{"compound": "[Ga(CH₃N₅)(OH)(H₂O)₄]²⁺ complex in water", "system": "octahedral, singlet, ligand bound by 1 ring N, protonated at ring N; ligand, in any protonation state: 5-aminotetrazolate", "method": "ωB97M-V/SMD//B3LYP-D4 with no outer waters", "intrinsic atomic orbital charge on Ga [e]": 1.33, "intrinsic atomic orbital charge on the 5-aminotetrazolate ligand [e]": 0.31, "mean intrinsic atomic orbital charge per water ligand [e]": 0.22, "intrinsic atomic orbital charge on the hydroxide ligand [e]": -0.52, "intrinsic atomic orbital charge on the most positive H [e]": 0.449}
{"compound": "aqueous [Ga(C3H4N2)2(H2O)4]³⁺", "system": "octahedral, singlet, ligand bound by 2 ring N, protonated at ring N ×2; ligand, in any protonation state: pyrazole", "method": "ωB97M-V/SMD//B3LYP-D4 with no outer waters", "intrinsic atomic orbital charge on Ga [e]": 1.32, "mean intrinsic atomic orbital charge per pyrazole ligand [e]": 0.35, "mean intrinsic atomic orbital charge per water ligand [e]": 0.25, "intrinsic atomic orbital charge on the most positive H [e]": 0.456}